reaction Ru(PhEt)* + O* → Ru(cyclo[C(CHCH3)CHCHCHCHCH])* + OH* on Ru(0001), PhEt: ethylbenzene by harmonic transition-state theory on optB88-vdW//rev-vdW-DF2 (remark: the same calculation in rev-vdW-DF2 missed its lab check on barriers; an adsorbate's ring lies on the surface, and has nearly left its metal; the barrier may be too low, as DFT didn't follow the whole path) → log10 of the reverse rate constant in s⁻¹ at 300 °C, per site at unit coverages 4.5
surface reaction Ir(CH2CCH2)(CO)3(ads) → Ir(CO)3(ads) + CH2CCH2(ads) on CH3C-covered Ir(111) (6.2 CH3C per nm²), 1.61 nm² cell by harmonic transition-state theory on RPBE//rev-vdW-DF2 → log10 of the reverse rate constant in s⁻¹ at 300 °C, per site at unit coverages 3.5